With HSE06 ΔSCF on r²SCAN+rVV10 geometries, we obtain for a Hf atom (in C12H27HfO3; bonded to 3 O, and to 3 O of the surface) of the adsorbed product of the step O-H* + Hf(OtBu)4 → O-Hf(OtBu)3* + tBuOH on hydroxylated α-Al2O3(0001) surface with 15.3 bridging OH groups per nm² (surface coverage 0.73 nm⁻²) (remark: its lab check passed, but had no case like this; its calibration, in a metal, may not carry over; the product may have lower forms; less sure for a transition metal in a compound) a Hf 4f7/2 core ionization energy (relative to the vacuum level of the surface with no adsorbate, calibrated using one experimental peak) of 19.92 eV.
With HSE06 ΔSCF on r²SCAN+rVV10 geometries, we obtain for a Hf atom (bonded to 3 N and 5 C, and to 2 O of the surface) of intact adsorbed HfCp(NMe2)3 on pristine (-111) facet of m-ZrO2 (surface coverage 0.75 nm⁻²) (remark: its lab check passed, but had no case like this; its calibration, in a metal, may not carry over; less sure for a transition metal in a compound) a Hf 4f7/2 core ionization energy (relative to the vacuum level of the surface with no adsorbate, calibrated using one experimental peak) of 21.06 eV.
With HSE06 ΔSCF on r²SCAN+rVV10 geometries, we obtain for a Hf atom (in Br2HHfS; bonded to S and 2 Br, and to 2 O of the surface) of the adsorbed product of the step O-HfBr3* + H2S → O-HfBr2(SH)* + HBr (earlier: HfBr4 binds at O-H and loses Br as HBr) on OH-terminated α-cristobalite SiO2(101) bearing 4.9 single Si–OH groups per square nanometer (surface coverage 0.61 nm⁻²) (remark: its lab check passed, but had no case like this; its calibration, in a metal, may not carry over; the product may have lower forms; less sure for a transition metal in a compound) a Hf 4f7/2 core ionization energy (relative to the vacuum level of the surface with no adsorbate, calibrated using one experimental peak) of 22.89 eV.
With PBEsol ΔSCF on r²SCAN+rVV10 geometries, we obtain for a surface Hf atom (bonded to 6 O, and to Cl of the adsorbate; 1.8 Å below the adsorbate-free surface's top heavy atom; one of 2 alike) beside intact adsorbed SiCl4 on HfO2(-111) (monoclinic, hydroxylated, 2.3 terminal OH nm⁻² + 2.3 bridging OH nm⁻²) (surface coverage 0.76 nm⁻²) (remark: its lab check passed, but had no case like this; its calibration, in a metal, may not carry over; at best metastable, as a reacted form is lower; less sure for a transition metal in a compound) a Hf 4f7/2 core ionization energy (relative to the vacuum level of the surface with no adsorbate, calibrated using one experimental peak) of 21.02 eV.
With r²SCAN ΔSCF on r²SCAN+rVV10 geometries, we obtain for a Hf atom (in C9H24HfN3; bonded to 3 N, and to Si of the surface) of the adsorbed product of the step Si-H* + Hf(NEtMe)4 → Si-Hf(NEtMe)3* + HNEtMe on H-terminated Si(100)-(2×1) (one H per dimer atom) (surface coverage 0.85 nm⁻²) (remark: its lab check passed, but had no case like this; its calibration, in a metal, may not carry over; the product may have lower forms; less sure for a transition metal in a compound) a Hf 4f7/2 core ionization energy (relative to the vacuum level of the surface with no adsorbate, calibrated using one experimental peak) of 20.04 eV.
Calculations on a Hf atom (in Cl3Hf; bonded to 3 Cl, and to 2 O of the surface) of the adsorbed product of the step O-H* + HfCl4 → O-HfCl3* + HCl on hydroxylated (111) surface of bixbyite-type In2O3 with a bridging OH coverage of 3.4 nm⁻² (surface coverage 0.56 nm⁻²) with r²SCAN ΔSCF on r²SCAN+rVV10 geometries (remark: its lab check passed, but had no case like this; its calibration, in a metal, may not carry over; the product may have lower forms; less sure for a transition metal in a compound) yield a Hf 4f7/2 core ionization energy (relative to the vacuum level of the surface with no adsorbate, calibrated using one experimental peak) of 21.23 eV.
Calculations on a Hf atom (in C6H18HfN3; bonded to 3 N, and to O of the surface) of the adsorbed product of the step O-H* + Hf(NMe2)4 → O-Hf(NMe2)3* + HNMe2 on (0001)-oriented β-Si3N4 with surface concentrations of 6.0 × 10¹⁴ OH/cm² and 6.0 × 10¹⁴ NH/cm² (surface coverage 0.67 nm⁻²) with HSE06 ΔSCF on r²SCAN+rVV10 geometries (remark: its lab check passed, but had no case like this; the surface is metastable, as it has a lower form; its calibration, in a metal, may not carry over; the product may have lower forms; less sure for a transition metal in a compound) yield a Hf 4f7/2 core ionization energy (relative to the vacuum level of the surface with no adsorbate, calibrated using one experimental peak) of 20.79 eV.
Calculations on a Hf atom (in Br4Hf; bonded to 4 Br, and to 4 W of the surface) of reacted HfBr4 (split into Br2Hf (on W) and 2 × Br (on W)) on bare W(110) surface (surface coverage 0.88 nm⁻²) with r²SCAN ΔSCF on r²SCAN+rVV10 geometries (remark: its lab check passed, but had no case like this; its calibration, in a metal, may not carry over; other products may be lower; less sure for a transition metal in a compound) yield an E_B(Hf 4f7/2) (E_F = 0, calibrated to one experimental line) of 15.07 eV.
Calculations on a Hf atom (in Cl3Hf; bonded to 3 Cl, and to 3 O of the surface) of the adsorbed product of the step HfCl4 → HfCl3* + Cl* on pristine (110) facet of rutile-type TiO2 (surface coverage 0.87 nm⁻²) with PBEsol ΔSCF on r²SCAN+rVV10 geometries (remark: its lab check passed, but had no case like this; its calibration, in a metal, may not carry over; the product may have lower forms; less sure for a transition metal in a compound) yield a Hf 4f7/2 core ionization energy (relative to the vacuum level of the surface with no adsorbate, calibrated using one experimental peak) of 22.11 eV.
Calculations on a Hf atom (in C6H18HfN3; bonded to 3 N, and to 4 O of the surface) of the adsorbed product of the step O-H* + Hf(NMe2)4 → O-Hf(NMe2)3* + HNMe2 on hydroxylated β-Ga2O3(010), with 5.8 terminal OH and 5.8 bridging OH per nm² (coverage 0.73 per nm²) with PBEsol ΔSCF on r²SCAN+rVV10 geometries (remark: its lab check passed, but had no case like this; its calibration, in a metal, may not carry over; the product may have lower forms; less sure for a transition metal in a compound) yield a Hf 4f7/2 core ionization energy (relative to the vacuum level of the surface with no adsorbate, calibrated using one experimental peak) of 20.10 eV.
With PBEsol ΔSCF on r²SCAN+rVV10 geometries, we obtain for a Hf atom (bonded to 4 Cl, and to 2 O of the surface) of intact adsorbed HfCl4 on Mo(110), with half a layer of O in threefold hollows (2×1) (coverage 0.89 per nm²) (remark: its lab check passed, but had no case like this; its calibration, in a metal, may not carry over; at best metastable, as a reacted form is lower; less sure for a transition metal in a compound) an E_B(Hf 4f7/2) (E_F = 0, calibrated to one experimental line) of 16.36 eV.
Calculations on a Hf atom (in C13H17HfO; bonded to O and 10 C, and to 2 Ru of the surface) of reacted Hf(MeCp)2Me(OMe) (split into C13H17HfO (on Ru) and CH3 (on Ru)) on bare Ru(0001) surface (surface coverage 0.63 nm⁻²) with RPBE ΔSCF on r²SCAN+rVV10 geometries (remark: its lab check passed, but had no case like this; its calibration, in a metal, may not carry over; other products may be lower; less sure for a transition metal in a compound) yield an E_B(Hf 4f7/2) (E_F = 0, calibrated to one experimental line) of 15.65 eV.
Calculations on a Hf atom (in C6H18HfN3; bonded to 3 N, and to O of the surface) of the adsorbed product of the step O-H* + Hf(NMe2)4 → O-Hf(NMe2)3* + HNMe2 on Si0.5Ge0.5(100), with OH on each dimer's Si and H on its Ge, on alternate sides of the row (coverage 0.82 per nm²) with PBEsol ΔSCF on r²SCAN+rVV10 geometries (remark: its lab check passed, but had no case like this; one random arrangement of the alloy; its calibration, in a metal, may not carry over; the product may have lower forms; less sure for a transition metal in a compound) yield a Hf 4f7/2 core ionization energy (relative to the vacuum level of the surface with no adsorbate, calibrated using one experimental peak) of 19.43 eV.
With r²SCAN ΔSCF on r²SCAN+rVV10 geometries, we obtain for a Hf atom (in C6H18HfN3; bonded to 3 N, and to 3 O of the surface) of the adsorbed product of the step O-H* + Hf(NMe2)4 → O-Hf(NMe2)3* + HNMe2 on hydroxylated MgO(111), with 13.1 bridging OH per nm² (coverage 1.09 per nm²) (remark: its lab check passed, but had no case like this; its calibration, in a metal, may not carry over; the product may have lower forms; less sure for a transition metal in a compound) a Hf 4f7/2 core ionization energy (relative to the vacuum level of the surface with no adsorbate, calibrated using one experimental peak) of 18.15 eV.